First-principles data

Within HSE06 hybrid DFT, Al on Ga's site next to Mg on Ga's site in beta-Ga2O3 [C2/m] (in its lowest form at each charge) (remark: the supercell may bias an open shell's anisotropy; not checked against measurements) is found to have a transition level above the valence band top at a hydrostatic volume change of -1.5% (0/-1) of 0.822 eV, a transition level above the valence band top at a hydrostatic volume change of +1.5% (0/-1) of 0.849 eV, a transition level above the valence band top at -2% biaxial strain in the (001) plane (0/-1) of 0.814 eV, a transition level above the valence band top at +2% biaxial strain in the (001) plane (0/-1) of 0.752 eV, a transition level above the valence band top at -1% strain under uniaxial stress along [100] (0/-1) of 0.837 eV and a transition level above the valence band top at +1% strain under uniaxial stress along [100] (0/-1) of 0.830 eV.